Crystal & Symmetry & System & Method & Result \\
\hline
Ir$_6$FeW & P4/mmm, No. 123 & - & HSE & density of states within about 0.4 eV of the Fermi energy 0.415 states/eV per atom; max. atomic spin moment m$_s$ 3.759 μB \\
AgCu$_2$Ga & P4/mmm, No. 123 & - & OFR2 & formation energy from the elements 0.01 eV per atom \\
PtCdBa & P4/nmm, No. 129 & -1.2% biaxial strain in the (001) plane & GGA-PBEsol & mean atomic volume 26.1 Å^3/atom \\
Cu$_3$Pd$_2$Ni$_2$Re & P4mm, No. 99 & - & PBEsol+SOC & density of states within about 0.2 eV of the Fermi energy 1.003 states/eV per atom; max. atomic spin moment m$_s$ 0.407 μB; largest single-atom μ$_{orb}$ (magnitude) 0.034 μB \\
Bi$_2$GeO$_5$ & Cmc2$_1$, No. 36 & -2.4% uniaxial strain along [010] & MACE-MPA-0 (machine-learned potential) & elastic strain energy 2.635 meV atom⁻¹; uniaxial stress σ (positive in tension) -2.293 GPa \\
Zn$_2$MgO$_3$ & P3m1, No. 156 & +1.2% uniaxial strain along [11-20] & rigid-ion Morse (force field) & mean atomic volume 11.8 Å^3/atom \\
BeTe & P42/mnm & - & GGA-PBEsol & formation energy from the elements -0.28 eV per atom \\
TiZrSr$_2$O$_6$ & P4/mmm, No. 123 & - & DD-r²SCANH & calculated band gap 3.82 eV \\